DFT results

WOCl<sub>3</sub>F + HF → WOCl<sub>2</sub>F<sub>2</sub> + HCl TS (protolysis, gas phase), on the S = 0 spin surface by ωB97X-D3(BJ) => r(W–Cl) for the bond being broken 2.62 Å, Mayer bond order (MBO) of the W–Cl bond being broken 0.53, r(H–F) for the bond being broken 1.12 Å, Mayer bond order (MBO) of the H–F bond being broken 0.50, forming W–F bond length 2.12 Å, Mayer bond order (MBO) of the W–F bond being formed 0.45
homogeneous gas reaction in which WOF<sub>4</sub> and SiCl(CH<sub>3</sub>)<sub>3</sub> swap ligands to yield WOClF<sub>3</sub> and SiF(CH<sub>3</sub>)<sub>3</sub> by ωB97X-D3(BJ) => r(W–Cl) for the bond formed in the first product 2.27 Å, Mayer bond order of the first product's new tungsten–chlorine bond 1.13, first product's Hirshfeld charge on tungsten 0.92 e, length of the newly formed Si–F bond in the second product 1.62 Å, Si–F Mayer bond order in the second product (new bond) 1.07, q<sub>Hirshfeld</sub>(Si) in product 2 0.45 e
gas-phase WH<sub>3</sub>Cl<sub>3</sub>···AlH<sub>3</sub> adduct formed prior to ligand exchange to WH<sub>4</sub>Cl<sub>2</sub> and AlH<sub>2</sub>Cl, spin-zero state by ωB97X-D3(BJ) => scissile W–Cl bond distance 2.29 Å, W-Cl Mayer bond order (bond broken by the reaction) 1.12, scissile Al–H bond distance 1.73 Å, Al-H Mayer bond order (bond broken by the reaction) 0.39, tungsten–hydrogen distance for the bond that the reaction forms 1.81 Å, Mayer bond order for the tungsten–hydrogen bond established in the course of the reaction 0.53
WO<sub>2</sub>Cl<sub>2</sub> + HBr → WO<sub>2</sub>BrCl + HCl TS (protolysis, gas phase), on the S = 0 spin surface by ωB97X-D3(BJ) => r(W–Cl) for the bond being broken 2.50 Å, Mayer bond order (MBO) of the W–Cl bond being broken 0.61, r(H–Br) for the bond being broken 1.62 Å, Mayer bond order (MBO) of the H–Br bond being broken 0.56, forming W–Br bond length 2.66 Å, Mayer bond order (MBO) of the W–Br bond being formed 0.56
post-reactive complex for W(CH<sub>3</sub>)<sub>3</sub>Cl<sub>3</sub> + Al(CH<sub>3</sub>)<sub>3</sub> → W(CH<sub>3</sub>)<sub>4</sub>Cl<sub>2</sub> + Al(CH<sub>3</sub>)<sub>2</sub>Cl (ligand exchange, gas phase), spin-zero state by ωB97X-D3(BJ) => scissile W–Cl bond distance 2.64 Å, W-Cl Mayer bond order (bond broken by the reaction) 0.51, scissile Al–C bond distance 3.79 Å, Al-C Mayer bond order (bond broken by the reaction) 0.00, tungsten–carbon distance for the bond that the reaction forms 2.16 Å, Mayer bond order for the tungsten–carbon bond established in the course of the reaction 1.13
homogeneous gas-phase protolytic reaction between WO<sub>2</sub>(CH<sub>3</sub>O)Cl and CH<sub>3</sub>OH producing WO<sub>2</sub>(CH<sub>3</sub>O)<sub>2</sub> and HCl by ωB97X-D3(BJ) => length of the reacting W–Cl bond in the first reactant 2.27 Å, Mayer bond order (MBO) of the reactive W–Cl bond in the first reactant 1.05, atomic charge of W in the first reactant from Hirshfeld population analysis 0.84 e, H–O bond length (reacting bond, second reactant) 0.96 Å, Mayer bond order of the reacting H-O bond in the second reactant 0.98